HISS predicts that the Co_Hf defect in baddeleyite-type HfO₂ (total spin moment of 4 μB in the +1 charge state and 5 μB in the 0 charge state, with a metastable structure in the +1 charge state) (remark: the same atoms are lower as another defect; may be a broken-symmetry spin state; such values missed their lab check) has a vertical emission energy for radiative capture of an electron by the defect in charge state +1 of 4.33 eV.